DFT results

With DFT (r2SCAN), we obtain for the (031) surface plane of Rh<sub>3</sub>B (rhodium boride) (Pnma) a WF of 5.21 eV. With DFT (r2SCAN), we obtain for the (210) surface plane of Ti<sub>3</sub>Pt intermetallic (Pm-3n) a WF of 3.94 eV. With DFT (r2SCAN), we obtain for the (01-13) surface plane of Mn<sub>2</sub>Pd<sub>7</sub>Sn<sub>3</sub> intermetallic (P-3m1) a WF of 4.49 eV. With r2SCAN+rVV10, we obtain for the (30-31) surface plane of BaPd<sub>3</sub>Cu<sub>2</sub> intermetallic (P6/mmm) a WF of 3.70 eV. With DFT (r2SCAN), we obtain for the (112) surface of Rh2VSn (I4/mmm) a WF of 4.47 eV. With DFT (r2SCAN), we obtain for the (100) surface of V3CrC (C2/m) (no spin) a WF of 4.77 eV. Calculations on the (121) surface plane of La<sub>3</sub>Pd<sub>4</sub>Zn<sub>4</sub> intermetallic (Immm) with DFT (PBEsol) yield a WF of 3.60 eV. Calculations on the (110) surface of Cu3As (I-43d) with DFT (PBEsol) yield a WF of 4.51 eV. With DFT (r2SCAN), we obtain for the (017) surface plane of Ag<sub>3</sub>Au<sub>4</sub> intermetallic (Immm) a WF of 4.83 eV. With DFT (r2SCAN), we obtain for the (111) surface of LaPdSn2 (Cmcm) a WF of 3.77 eV. Calculations on the (01-12) surface plane of Dy<sub>3</sub>Se<sub>2</sub> (dysprosium selenide) (R-3m) with r2SCAN+rVV10 yield a WF of 2.93 eV. Calculations on the (40-1) surface plane of Fe<sub>5</sub>Pd<sub>7</sub> intermetallic (C2/m) with DFT (r2SCAN) yield a WF of 4.56 eV. Calculations on Rh₂ZnB(150) surface (Cmcm) with DFT (r2SCAN) yield a WF of 4.67 eV. With DFT (PBEsol), we obtain for the (221) surface plane of MgHfIr<sub>2</sub> intermetallic (Fm-3m) a WF of 4.22 eV. Calculations on the (011) surface plane of Sc<sub>5</sub>Ga<sub>2</sub>Sb (scandium gallium antimonide) (Cmcm) with r2SCAN+rVV10 yield a WF of 3.46 eV. With DFT (r2SCAN), we obtain for the (10-14) surface plane of Zr<sub>2</sub>CN (R-3m) a WF of 2.75 eV.